Within r²SCAN+rVV10, the band of the antisymmetric deformation of SiH3 bonded to Si (4 modes per cell) at the reacting site after the step Si2H6(g) → SiH3* + SiH3* (at the two atoms of one dimer (bare Si and bare Si)) on otherwise H-covered Si(001)-2×1 (2.4 nm² cell) (remark: not checked against measurements; the product may have lower forms) is found to have an integrated IR absorption intensity per cell, polarised along the surface normal of 4.7 km/mol.
Within PBEsol on rescaled r²SCAN geometries, a self-supporting film (orientation (100), thickness 0.51 nm) of ScAl [Pm-3m] (3-layer slab, Al-terminated on both sides) (remark: not checked against measurements) is found to have an energy per atom relative to the bulk crystal at 0 K (excess atoms referenced to Al metal) of 0.636 eV atom⁻¹ and a 0 K surface excess energy per nominal area with a metallic Al reservoir for off-stoichiometric atoms of 1.36 J m-2.
Within DFT-r2SCAN, an O atom (neighbours In at 2.17 Å (which has 6 O), In at 2.19 Å (6 O), In at 2.35 Å (6 O), In at 2.40 Å (5 O); 3.86 Å from the defect) at an O vacancy (charge 0; the missing O was bonded to 4 In; nearest metals In at 1.8 Å, In at 2.0 Å, In at 2.4 Å, In at 2.7 Å and In at 3.6 Å) in In-Ga-Zn oxide (amorphous, 4:1:1 metal atomic ratio) (remark: not checked against measurements; a learned potential made the glass; it may ionize in a larger cell; with the core hole its sign may differ) is found to have an O 1s binding energy shift without final-state effects, relative to the O average in the defect-free film of -0.01 eV and an initial-state contribution to the O 1s binding energy shift, referenced to the same atom with no defect present of 0.42 eV.
The reaction As-Se + H2 → As-H + H-Se of one molecule with one As-Se bond in vitreous As2Se3 (one site chosen for a low-lying TS, d(As–Se) = 2.67 Å, ∠As–Se–As = 108°, 3 Se on the attacked As, 2 As on the leaving Se) was studied in rev-vdW-DF2 on r²SCAN+rVV10 geometries (remark: not checked against measurements; a learned potential made the glass), where its energy of the molecular precursor state relative to the gas-phase molecule plus the empty glass equals 0.33 eV.
Within HSE06 + one-dimensional multiphonon theory, P substituting for Si complexed with P substituting for Si (PSi–PSi) in β-Si3N4 (spin magnetic moments of 1 and 0 μB in charge states -1 and -2, respectively) (remark: it has rearranged away from the named sites; one charge is never the lowest (negative U); such values missed their lab check badly, and real capture can be far faster) is found to have a direct multiphonon electron capture cross-section at room temperature, charge state -1 of 6.8e-19 cm², a direct multiphonon electron capture cross-section at 150 K, charge state -1 of 1e-19 cm², a direct multiphonon electron capture cross-section at 450 K, charge state -1 of 1.5e-18 cm², a nonradiative electron capture coefficient at room temperature, direct multiphonon emission, for a center initially in charge state -1 of 9.3e-12 cm³/s and an apparent activation energy for thermally activated electron capture, from σn(T) near 300 K, capture at charge -1 of 0.06 eV.
An O vacancy with one H 3.7 Å away (charge 0; as H on metal; the missing O was bonded to 3 Ga; the metals nearest to the vacant site are Ga at 1.8 Å, Ga at 1.9 Å, In at 2.7 Å, Ga at 2.9 Å and Ga at 3.8 Å) in amorphous In-Ga oxide (In:Ga = 1:2) was studied in LAK on r²SCAN geometries (remark: not checked against measurements; a learned potential made the glass; this form is never the stable one in HSE06), where its square root of the second central moment of the full EPR spectrum due to In, Ga and H hyperfine interactions equals 109.9 mT, its rms width of the whole ESR spectrum from In, Ga and H hyperfine coupling with the dominant nucleus omitted equals 16.5 mT and its spin participation ratio (as a fraction of a cell of about 180 atoms) equals 0.033.
the reaction AlCpCl* → AlCl* + (Cp)* on Al/Rh-terminated RhAl(110) was studied in harmonic transition-state theory on rev-vdW-DF2 (remark: this method missed its lab check on barriers; an adsorbate's ring lies on the surface, and has nearly left its metal), where its log10 of the forward rate coefficient in s⁻¹ at 200 °C equals 10.4, its log10 of the forward rate coefficient in s⁻¹ at 300 °C equals 11.0 and its log10 of the forward rate coefficient in s⁻¹ at 400 °C equals 11.3.
An As antisite on the Ga site complexed with a vacant Ga site (AsGa–VGa) in GaAs (charge 0, spin 1/2, about C1 symmetry, nucleus: As with 3 Ga at 2.43 to 2.46 Å, with the most spin) was studied in DFT-HSE06 (remark: probably depends on the cell's size; the isotropic part lacks core polarization; in a test radical the isotropic part was over 25% off the all-electron value), where its ⁷⁵As isotropic hyperfine coupling constant a_iso equals 378 MHz and its ⁷⁵As dipolar hyperfine coupling A_dip (A∥ = A_iso + 2A_dip) equals 162 MHz.
GaN (P63mc) with Sn on 1.39% of the N sites (6.1×10²⁰ cm⁻³) (periodic array of neutral dopants, at the undoped r2SCAN lattice, no spin-orbit coupling) was studied in LAK on r²SCAN geometries (remark: not checked against measurements), where its shift of the valence band maximum on doping, referenced to the host atomic cores equals -0.052 eV, its Bloch character retained by the valence band edge equals 82 %, its fraction of the valence band edge state on tin equals 0.5 %, its minority-spin VBM minus majority-spin VBM equals 0.009 eV, its doping-induced conduction band edge shift (aligned at the host cores) equals 0.040 eV and its Bloch character retained by the conduction band edge equals 95 %.
the aqueous equilibrium [Ru(C3H4N2)2(H2O)4]³⁺ ⇌ [Ru(C3H4N2)2(OH)(H2O)3]²⁺ + H⁺ (ligand, in any protonation state: imidazole) was studied in PBE0-D3(BJ)/SMD//B3LYP-D4 with 12 explicit outer waters (remark: the same calculation in ωB97M-V/SMD missed its lab check; the method's mean absolute error on like measurements is 2.2 log units), where its dissociation constant (pKa, 25 °C) equals -1.2.
Within PBEsol (partly with r²SCAN force constants) + T-matrix and Boltzmann transport, As on O's site in ZnInGaO4 [R3m] (ordered model, (1 Ga + 3 Zn)-coordinated O site, neutral, 1 unpaired electron, 1e20 defects/cm³, averaged over directions) (remark: the same calculation in r2SCAN missed its lab check; leaves out scattering by the defect's spin or reorientation; the real, disordered material conducts heat much less well) is found to have a lattice thermal conductivity (T = 300 K, boundary mean free path Λb = 20 nm) of 4.19 W m-1 K-1, a lattice thermal conductivity (T = 300 K, boundary mean free path Λb = 100 nm) of 6.16 W m-1 K-1 and a lattice thermal conductivity (T = 300 K, boundary mean free path Λb = 1000 nm) of 8.97 W m-1 K-1.
Within DFT-r2SCAN, interstitial Cu in alpha-Al2O3 [R-3c] (net spin 1 μB at charge 0 and 0 μB at charge -1, in a metastable form at charge -1) (remark: one charge is never the lowest (negative U)) is found to have a mass-weighted structural difference ΔQ = (Σ mi ΔR_i²)^½ between charge states 0 and -1 of 3.82 amu^½ Å and a max. atomic displacement, 0/-1 of 0.50 Å.
Within optB88-vdW//rev-vdW-DF2, Al(CH3)ClI on the Al/Cu-terminated η2-CuAl(001) surface, with a the longest and b the shortest cell axis (remark: the same calculation in rev-vdW-DF2 missed its lab check on binding energies) is found to have a ΔG of adsorption at 200 °C and a pressure of 10 Pa, harmonic adsorbate model of -0.83 eV, a ΔG of adsorption at 300 °C and a pressure of 10 Pa, harmonic adsorbate model of -0.55 eV and a ΔG of adsorption at 400 °C and a pressure of 10 Pa, harmonic adsorbate model of -0.28 eV.
F-substituted cubic SrTiO3 (Pm-3m) ([F] = 6.2×10²⁰ cm⁻³, 1.23% of O sites) (periodic neutral impurities, r2SCAN lattice of the undoped host, spin-orbit coupling neglected) was studied in TASK on r²SCAN geometries (remark: the same calculation in HSE06 missed its lab check; forms that distort the whole host were lower), where its electron optical mass (pristine host, rigid-band model, same carrier concentration) equals 0.748 m_0 and its unscreened Drude plasma frequency of the pure host with equivalent rigid-band electron doping equals 1.07 eV.
Within r²SCAN on r²SCAN+rVV10 geometries, a Si atom (in SiH3; bonded to 3 H, and to O of the surface) of reacted SiH3Cl (split into SiH3 (on O) and Cl (on Hf)) on a-HfO2 (6.7 OH/nm²) (areal coverage of 0.84 per square nanometer) (remark: one small patch, and a learned potential made the glass; other products may be lower) is found to have a net Bader charge of the silicon atom in the ground state of 2.77 e, a final-state partial charge on Si from Bader analysis, including the charge of the core hole of 2.19 e and an adsorbate's uptake of Bader electrons in response to core ionisation (overstates the charge transfer) of 0.27.
Al(CH3)3 adsorbed on Ru(10-15) precovered with 2.4 Me-amd per nm² (1.69 nm² cell, Me-amd: N,N'-dimethylacetamidinate) was studied in optB88-vdW//rev-vdW-DF2 (remark: the same calculation in rev-vdW-DF2 missed its lab check on clean surfaces; an adsorbed state may be short-lived; it may split as it lands), where its chemisorption or physisorption energy (negative if bound) equals -2.01 eV.
Within DFT-r2SCAN, Sn at the Ir(111)/3C-SiC(111) coincidence interface with Si-terminated SiC (interfacial solute density of one atom per 0.77 nm², 4:3 surface cells in coincidence at 30°, SiC side strained by 1.9% and 1.9%) (remark: this method missed its lab check; an idealized interface, with no sites tried inside the SiC; the conductor would break within itself first) is found to have a change in ideal work of separation per segregant atom, Rice-Wang thermodynamic model, segregant on the Ir fracture surface (negative if embrittling) of -1.31 eV and a change in ideal work of separation per area, solute remaining on the Ir surface of -0.27 J m-2.
Within TASK on r²SCAN geometries, tungsten-doped α-Ga2O3 (R-3c), 3.12% Ga-site substitution, 1.3×10²¹ cm⁻³ (q = 0 dopants in a periodic supercell, undoped-host r2SCAN lattice parameters, 3 site symmetry, scalar-relativistic) (remark: not checked against measurements) is found to have a shift of the valence band maximum on doping, referenced to the host atomic cores of -0.034 eV, a Bloch character retained by the valence band edge of 96 %, a fraction of the valence band edge state on tungsten of 0.1 %, a minority-spin VBM minus majority-spin VBM of 0.009 eV, a doping-induced conduction band edge shift (aligned at the host cores) of 0.079 eV and a Bloch character retained by the conduction band edge of 97 %.
Hf substituting for Ge complexed with Si substituting for Ge (HfGe–SiGe) in quartz-type GeO2 (charge +1, spin 1/2, about C1 symmetry, nucleus: Si with 4 O at 1.59 to 1.69 Å, part of the defect, 1.69 Å from the atom with the most spin) was studied in PBEsol on HSE06 geometries (remark: HSE06, which gave the structure, may spread the hole too far; the isotropic part lacks core polarization), where its isotropic HFCC of ²⁹Si equals 18.7 MHz and its ²⁹Si anisotropic hyperfine parameter b (with A∥ = a + 2b) equals 0.21 MHz.
Within rev-vdW-DF2, ZrSSe (Se/Zr/S, bottom to top) atop monolayer PtSe2, AbC BaC stacking (stacking sequence read from the bottom up, capital letters denote anions, lattice-matched by strain) (remark: not checked against measurements) is found to have a calculated energy gap of 0.38 eV.
Within RPBE//rev-vdW-DF2, the elementary step SiH2I2* → SiHI2* + H* on the I-precovered (6.3 per nm²) Si-terminated PtSi(011) surface, axes b < a < c (surface cell area 1.58 nm²) (remark: not checked against measurements; the surface itself rearranges) is found to have an energy of reaction with all species adsorbed separately of 1.99 eV.
Within PBE0-D3(BJ)/SMD//B3LYP-D4, the aqueous cleavage of the Si-O bond of Si(OSiH3)(OH)2-OSiH3 (a cluster model of SiO2) by water (no further explicit waters, etchant at 1 mol/L, associative path) (remark: this method missed its lab check) is found to have a Gibbs energy of activation at 25 °C taken as the largest increase from the reactants or any preceding minimum of 140.1 kJ/mol and a log10(k_Eyring/s⁻¹) per bond at 25 °C in pure water of -11.8.
La substituting for Mg (LaMg) in ordered Mg0.5Zn0.5O [Pmc2_1] (chemically ordered alloy) was studied in DFT-r2SCAN, where its lanthanum Bader net charge at a total defect charge of +1 equals 2.05 e.
The etch step *AlCl + Cl2(g) → *AlCl-Cl + Cl (on 1 Al), where Cl is shared with Al (Cl2 splitting its Cl-Cl bond; once the site has reacted with 1 Cl2) on bare AlN(10-10) slab (0.93 nm² surface cell) was studied in r²SCAN+rVV10 (remark: the product is barely a minimum; charges from the smooth valence density), where its Bader charge summed over all atoms from the incoming gas in the adsorbed-product configuration equals -1.63 e.